Crystal	Space group	Theory	Br 4p PDOS per atom integrated over occupied states	Band center ε_4p − E_VBM of occupied Br states [eV]
CsK2AgBr4	Cmcm, no. 63	r²SCAN+rVV10	5.7	-1.26